crystal & case & theory & remark & E − E$_{wz}$ [meV per formula unit] \\
\hline
zinc blende ZnS & fully relaxed cell & HSE06 on r²SCAN+rVV10 geometries & not checked against measurements & -3.2 \\
GaN in the NaCl (B1) structure containing 4.17% strontium and 4.17% germanium on the metal sites & zero pressure, one Ga$_{44}$Sr$_2$Ge$_2$N$_{48}$ SQS & r2SCAN & the same calculation in r2SCAN+rVV10 missed its lab check & 891.1 \\
zb-BeO:Mg with Mg on 8.33% of cation sites & zero pressure, one Be$_{44}$Mg$_4$O$_{48}$ SQS & HSE06 on r²SCAN+rVV10 geometries & not checked against measurements & 23.9 \\
zb-AlN supercell whose cation sublattice is 4.17% silicon and whose anion sublattice is 4.17% carbon & zero pressure, one Al$_{46}$Si$_2$C$_2$N$_{46}$ SQS & HSE06 on r²SCAN+rVV10 geometries & not checked against measurements & 51.2 \\
AlN in the NaCl (B1) structure containing 12.5% magnesium and 12.5% zirconium on the metal sites & zero pressure, one Al$_{36}$Mg$_6$Zr$_6$N$_{48}$ SQS & PBEsol & the same calculation in r2SCAN+rVV10 missed its lab check & 76.4 \\
rock salt Al0.75Sc0.25N with C on 4.17% of the anion sites and O on 4.17% of the anion sites & zero pressure, one Al$_{36}$Sc$_{12}$C$_2$N$_{44}$O$_2$ SQS & HSE06 on r²SCAN+rVV10 geometries & the same calculation in r2SCAN+rVV10 missed its lab check & 178.9 \\
B3 (zinc blende) GaN with 2.08% of the anion sites substituted by As & supercell of Ga$_{48}$N$_{47}$As, σ$_{ij}$ = 0 for all components & HSE06 on r²SCAN+rVV10 geometries & not checked against measurements & 15.7 \\
zb-ZnO:Mn with Mn on 4.17% of cation sites & zero pressure, one Zn$_{46}$Mn$_2$O$_{48}$ SQS & LDA & not checked against measurements & 11.1 \\
rs-AlN doped with 2.08 cation% Si and 2.08 anion% C & zero pressure, one Al$_{47}$SiCN$_{47}$ SQS & r2SCAN & the same calculation in r2SCAN+rVV10 missed its lab check & 369.6 \\
layered hexagonal (held flat) Zn0.67Mg0.33O with La on 4.17% of the cation sites and compensating vacancies on 2.08% of the cation sites & stress-free, one quasi-random Zn29Mg16La2O48 cell & r2SCAN & not checked against measurements & 46.1 \\
zinc blende AlN co-doped with 4.17% Li and 4.17% P on the cation sites & zero pressure, one Al$_{44}$Li$_2$P$_2$N$_{48}$ SQS & r2SCAN & not checked against measurements & 77.1 \\
B1-phase GaN with Fe occupying 8.33% of cation sites & zero pressure, one Ga$_{44}$Fe$_4$N$_{48}$ SQS & LDA & the same calculation in r2SCAN+rVV10 missed its lab check; a structure wasn't relaxed in its final electronic state; an electronic state is unsure & 751.5 \\